{"formula": "Sc₂TiO₅", "sg": "Cmc2₁, no. 36", "xc": "DFT-r2SCAN", "magnetic moment per atom [μB/atom]": 0.00}
{"formula": "Zr2TiO6", "sg": "Pbcn", "xc": "DFT-r2SCAN", "magnetic moment per atom [μB/atom]": 0.00}
{"formula": "Na₁₀CaPdSc₄In₂O₁₆", "sg": "P1̄, no. 2", "xc": "r²SCAN+rVV10", "magnetic moment per atom [μB/atom]": 0.00}
{"formula": "La2Cu2O5", "sg": "Pnma", "xc": "r²SCAN+U", "magnetic moment per atom [μB/atom]": 0.00}
{"formula": "Re4RuAl3", "sg": "P4/mmm", "xc": "DFT-PBEsol", "magnetic moment per atom [μB/atom]": 0.00}
{"formula": "Sn2IrO6", "sg": "P42/mnm", "xc": "DFT-HSE06", "remark": "the magnetic order is undecided", "magnetic moment per atom [μB/atom]": 0.00}
{"formula": "Sm₈Si₄O₁₄Te₅Se", "sg": "I4₁/amd, no. 141", "xc": "r²SCANh", "remark": "4f moments left out", "magnetic moment per atom [μB/atom]": 0.00}
{"formula": "AgIn2AsS2", "sg": "P-4m2", "xc": "DFT-r2SCAN", "magnetic moment per atom [μB/atom]": 0.00}
{"formula": "YCuZn₁₂", "sg": "Fm3̄c, no. 226", "xc": "DFT (LDA)", "magnetic moment per atom [μB/atom]": 0.00}
{"formula": "BaNiO3", "sg": "Pn-3", "xc": "DFT-HSE06", "magnetic moment per atom [μB/atom]": 0.00}
{"formula": "Ba7Ca2Mn5O20", "sg": "R-3m", "xc": "r²SCAN+U", "remark": "the magnetic order is undecided", "magnetic moment per atom [μB/atom]": 0.03}
{"formula": "Ti2CuAl5", "sg": "P4/mmm", "xc": "DFT-PBEsol", "magnetic moment per atom [μB/atom]": 0.00}
{"formula": "WSb₆O₁₂", "sg": "R3̄, no. 148", "xc": "DFT-r2SCAN", "magnetic moment per atom [μB/atom]": 0.00}
{"formula": "Ti₁₁Fe₂₅Ge₁₂", "sg": "P4/mmm, no. 123", "xc": "DFT-r2SCAN", "remark": "the magnetic order is undecided", "magnetic moment per atom [μB/atom]": 0.09}
{"formula": "NbAlB₄", "sg": "P6/mmm, no. 191", "xc": "DFT-PBEsol", "magnetic moment per atom [μB/atom]": 0.00}
{"formula": "TiNbRu₂", "sg": "Cmmm, no. 65", "xc": "DFT-r2SCAN", "magnetic moment per atom [μB/atom]": 0.00}
{"formula": "Ba9La2Ti12O36", "sg": "Cm", "xc": "DFT-r2SCAN", "magnetic moment per atom [μB/atom]": 0.00}
{"formula": "TiPoTe", "sg": "P3m1, no. 156", "xc": "r²SCAN+rVV10", "magnetic moment per atom [μB/atom]": 0.00}
{"formula": "Ir₆Zn₂B", "sg": "Fm3̄m, no. 225", "xc": "DFT-r2SCAN", "magnetic moment per atom [μB/atom]": 0.00}
{"formula": "FeAl", "sg": "P4/mmm", "xc": "DFT-r2SCAN", "magnetic moment per atom [μB/atom]": 0.00}
{"formula": "delta3-MoN", "xc": "DFT-r2SCAN", "magnetic moment per atom [μB/atom]": 0.00}
{"formula": "LiCu₂Mn₆Te₉", "sg": "Cm, no. 8", "xc": "DFT-PBEsol", "magnetic moment per atom [μB/atom]": 0.00}
{"formula": "ScAlRhTa₃O₆F₁₂", "sg": "P1̄, no. 2", "xc": "r²SCAN+rVV10", "magnetic moment per atom [μB/atom]": 0.00}
{"formula": "Ti₂ReB₂", "sg": "P4/mbm, no. 127", "xc": "DFT-r2SCAN", "magnetic moment per atom [μB/atom]": 0.00}